Calculated properties

O6PaV3 in R3, No. 146; r2SCAN+U; site magnetic moment (max.): 2.03 μB; μ_0M_s: 0.20 T; energy advantage of parallel spin alignment over the best alternative arrangement: -47 meV per magnetic atom
Mo2CrB2 in P4/mbm; DFT (r2SCAN); B_0: 282 GPa
CuGa3P2Se2 in P-4m2, No. 115; DFT (r2SCAN); EPC constant λ at a p-type doping level of 0.05 holes/atom (r2SCAN): 0.147; ω_log (r2SCAN, 0.05 holes/atom): 14.0 meV; anisotropic T_c at a doping of 0.05 holes per atom (r2SCAN): 0.0 K; SC transition temperature (r2SCAN, hole-doped, 0.05 h⁺/atom): 0.0 K
warwickite-type BGaMgO4; hybrid DFT (HSE06); calculated smallest direct band-gap energy E_g,dir: 5.31 eV
KPd2Pb in Pmmn, (001) surface; DFT (r2SCAN); surface formation energy: 0.22 J/m2
Cd4PtSr in P-6m2, No. 187; G0W0 from r2SCAN; inelastic lifetime τ of 2 eV electrons in the G0W0 approximation: 8.09 fs; electron inelastic mean free path λ at 2 eV in the G0W0 approximation: 6.6 nm; electron inelastic mean free path λ at 5 eV in the G0W0 approximation: 1.4 nm; G0W0 quasiparticle lifetime of holes 2 eV below the Fermi level: 9.4 fs; hole λ_inel (2 eV, G₀W₀): 2.7 nm
Na2SiTe4Zn in I-4, No. 82; DFT (r2SCAN); E_f: -0.62 eV per atom
ZrSe2S in P21/m; G0W0 from r2SCAN; electron energy at the onset of rapid impact ionization from G0W0: 4.88 eV; calculated G₀W₀ QP energy gap taken as input to the ionization rates: 1.51 eV; onset energy of fast impact ionization for holes (G0W0): 3.9 eV; electron lifetime τ(E_c + 15 eV) from G_0W_0: 0.59 fs
CsN2P in Cmce, No. 64, temperature: 600, bands: hse06, carriers: holes, doping: 19; strained cells' stresses (r2SCAN); longitudinal elastic constant supplied to AMSET: 56 GPa
O7Ta2Th in C2/m, No. 12; DFT (r2SCAN); G: 58 GPa; modulus of elasticity: 158 GPa
scheelite-type strontium molybdate(VI) in I41/a, No. 88; G0W0 with spin-orbit coupling; calculated energy gap: 6.23 eV
BiO4Y in P2/c, No. 13; DD-r2SCANH with spin-orbit coupling; smallest vertical gap relative to the band gap E_g, both from DD-r2SCANH: 0.05 eV
O6Sc3V in R-3, No. 148; r2SCAN+U; average volume per atom: 11.5 Å³/atom
InMoO3 in P-1, No. 2; r2SCAN+U; site magnetic moment (max.): 1.64 μB; μ_0M_s: 0.00 T
Zr3NiO in Cmcm; DFT (r2SCAN); E_f: -1.40 eV per atom
B2Fe4MnP in I4/mcm, No. 140; DFT (r2SCAN); G: 122 GPa; modulus of elasticity: 302 GPa